## rhombohedral Pb3Ge7 [R3m], on the lattice of Sn3Ge7
r2SCAN meta-GGA results
mean distance to the nearest neighbour: 2.528 Å
mean distance from the Pb site to its 4 nearest neighbours: 2.743 Å